DFT results

When Sn2In2Cu [No. 42] is calculated with r2SCAN (remark: doubtful: it relaxed to a cell whose proportions differ from the given one's by over 8%), the average volume per atom is 23 Å³ per atom.